DFT results

trigonal ordered In1.5Al0.5NAs [P3m1, no. 156] was studied in GGA-PBEsol (remark: doubtful: the cell is unstable against strain in DFT), where its arithmetic mean of the Voigt and Reuss shear moduli equals 18.28 GPa, its polycrystalline Young's modulus (Hill) equals 50.91 GPa, its C11 equals 88.77 GPa, its C12 equals 65.68 GPa, its C13 equals 68.24 GPa and its C33 equals 154.2 GPa.
tetragonal Sc3Ni2Ag [P4/mmm, no. 123] (+2.4% biaxial strain in the (100) plane, other dimensions held) was studied in r²SCAN, where its average nearest-neighbor distance equals 2.809 Å, its shortest bond length from Ag to its first coordination sphere equals 3.037 Å and its longest Ag bond length in the first coordination shell equals 3.536 Å.
Within r²SCAN, tetragonal LiBSe2 [I-42d, no. 122] (-1.5% uniaxial strain along [001]) is found to have an electron effective mass m* of 0.40 m_0.
Ir3Si4 [R-3m] was studied in GGA-PBEsol, where its crystal density equals 10.79 g/cc, its average nearest-neighbor distance equals 2.402 Å, its a-axis length equals 3.725 Å, its length of lattice vector c equals 26.47 Å and its average Ir-site bond length (8 nearest neighbors) equals 2.516 Å. Experiment gives Ir3Si4 (Rh3Si4 type, Pnma) a density of 11.36 g/cm³ (powder, X-ray density).
rhombohedral Ti3Nb4N7 [R-3m, no. 166] (at 6 GPa) was studied in r²SCAN, where its a-axis length equals 3.027 Å, its length of lattice vector c equals 53.10 Å, its crystal density equals 7.249 g/cc, its average nearest-neighbor distance equals 2.148 Å, its shortest bond length from Ti to its first coordination sphere equals 2.106 Å and its longest Ti bond length in the first coordination shell equals 2.124 Å.
Within MS1, monoclinic Ba2MnB2O6 [C2/m, no. 12] (no spin) (remark: doubtful: the cell isn't fully relaxed) is found to have a volume of 12.3 Å3/atom.
Within MACE-MPA-0 (machine-learned potential), orthorhombic NbMo11 [Immm, no. 71] is found to have an arithmetic mean of the Voigt and Reuss shear moduli of 109.1 GPa, a polycrystalline Young's modulus (Hill) of 292.6 GPa, a ν_H of 0.342, a speed of sound (longitudinal, polycrystalline) of 6.729 km/s, a transverse sound velocity v_t of the polycrystalline aggregate of 3.301 km/s and an elastic-constant Debye temperature T_D of 439.1 K.
trigonal ordered Ba1.5Sr0.5SnO3 [P-3m1, no. 164] was studied in SevenNet-0 (machine-learned potential), where its lowest optical phonon frequency at Γ (imaginary shown as negative) equals -129.0 cm⁻¹.
CuGaBr4 [I-4] was studied in r²SCAN, where its formation energy equals -0.91 eV/atom.
Within GGA-PBEsol, tetragonal KNaSe [P4/nmm, no. 129] is found to have an electron effective mass m* of 0.24 m_0.
Within vdW-DF2, cubic Ba2IrO6 [Fm-3m, no. 225] (+4.5% biaxial strain in the (110) plane, other dimensions held) is found to have a D(E) averaged from about 0.2 eV below to about 0.2 eV above E_F of 0.709 states/eV per atom.
Within HSE, trigonal NaSrRhF6 [P312, no. 149] (+2.4% biaxial strain in the (0001) plane, other dimensions held) is found to have a calculated lowest direct band-gap energy E_dir of 4.620 eV, a total energy per atom referenced to zero strain of 5.732 meV atom⁻¹ and a mean in-plane stress (negative in compression) of 2.836 GPa.
Within PET-OMAD-S (machine-learned potential), triclinic Sb9Se4S2 [P-1, no. 2] (remark: without LO-TO splitting) is found to have a highest phonon wavenumber at q = 0 (without LO–TO splitting) of 207 cm⁻¹.
triclinic C18H14O2S2 [P-1, no. 2] was studied in r2SCAN+D3(BJ)-ATM, where its calculated lowest direct band-gap energy E_dir equals 1.203 eV.
tetragonal Ba2Ca2As2O [I4/mmm, no. 139] was studied in GGA-PBEsol, where its calculated E_gap equals 0.37 eV.
Within r²SCAN, orthorhombic La4PtO8 [Cmmm, no. 65] is found to have an electron effective mass m* of 0.60 m_0.